Measurements on SnTe (Fm-3m) find a longitudinal speed of sound of 3250 m/s (ultrasonic pulse echo), a transverse speed of sound of 1750 m/s (ultrasonic pulse echo) and a Debye temperature of 130 K (calorimetric, specific heat). Within AM05, rocksalt tin telluride (space group Fm3̄m) is found to have an isotropic aggregate VP of 3.613 km s⁻¹, a polycrystalline shear wave velocity of 2.153 km s⁻¹ and a Debye temperature derived from elastic moduli of 225.3 K. Within MACE-MPA-0 (machine-learned potential), cesium cadmium bromide (space group Pm3̄m) (on the lattice of CsPbBr3) is found to have an isotropic aggregate VP of 1.959 km s⁻¹, a polycrystalline shear wave velocity of 0.946 km s⁻¹ and a Debye temperature derived from elastic moduli of 90.03 K.